Simulation summary

r2SCAN+rVV10 shifted to the HSE06 gap predicts that CsK2Ag3P2 (space group R-3m) has a long-wavelength refractive index of 2.71, an optical permittivity ε_opt of 7.34, an index of refraction at 589 nm of 3.35, an optical anisotropy Δn in the long-wavelength limit of 0.125, a Δn at 589 nm of 0.392 and a lowest photon energy with direct absorption coefficient α_dir ≥ 1 μm⁻¹ of 1.65 eV.